Calculated properties

Cd on InAlAs2(001) was studied in r2SCAN with HSE06 band edges (remark: this method failed a lab check: a barrier's change between two contacts on one III–V crystal; this method failed a lab check: a barrier's change between two nitrides or other such compounds on Si or Ge), where its Schottky barrier to the conduction band equals 0.873 eV and its Schottky barrier to the valence band equals 0.487 eV. Within r2SCAN+rVV10 with HSE06 band edges, the YbPd(110) (Pm3̄m)/InAs(110) (F4̄3m) interface (remark: this method failed a lab check: a barrier's change between two metals on one substrate) is found to have a Schottky barrier to the conduction band of -0.411 eV and a Schottky barrier to the valence band of 0.702 eV. 1L HfSe₂ supported on Ir(111) was studied in r2SCAN+rVV10 with HSE06 band edges (remark: the sheet didn't stay whole; this method failed a lab check: a barrier's change between two contacts, against spectra), where its Schottky barrier to the conduction band equals 0.552 eV and its Schottky barrier to the valence band equals 0.584 eV. Within r2SCAN+rVV10 with HSE06 band edges, the YSi₂(001) (I4₁/amd)/CaF₂(111) (Fm3̄m) interface (remark: this method failed a lab check: a barrier's change between two metals on one substrate) is found to have a Schottky barrier to the conduction band of 3.25 eV and a Schottky barrier to the valence band of 6.24 eV. Within r2SCAN+rVV10 with HSE06 band edges, monolayer GeSe on MoSi2(110) (remark: this method failed a lab check: a barrier's change between two contacts, against spectra) is found to have a Schottky barrier to the conduction band of 0.768 eV and a Schottky barrier to the valence band of 1.10 eV. the AlB₂(0001) (P6/mmm)/SiGe(110) (F4̄3m) interface was studied in r2SCAN+rVV10 with HSE06 band edges (remark: this method failed a lab check: a barrier's change between two metals on one substrate), where its Schottky barrier to the conduction band equals 0.628 eV and its Schottky barrier to the valence band equals 0.380 eV. Within r2SCAN+rVV10 with HSE06 band edges, 1L WSSe (S side down) supported on Ti(101̄1) (remark: the sheet didn't stay whole; this method failed a lab check: a barrier's change between two contacts, against spectra) is found to have a Schottky barrier to the conduction band of 0.987 eV and a Schottky barrier to the valence band of 0.943 eV. Within r2SCAN+rVV10 with HSE06 band edges, the NiSi₂(111) (Fm3̄m)/Ag₂ZnSiS₄(010) (Pc) interface (remark: this method failed a lab check: a barrier's change between two metals on one substrate) is found to have a Schottky barrier to the conduction band of 0.867 eV and a Schottky barrier to the valence band of 2.11 eV.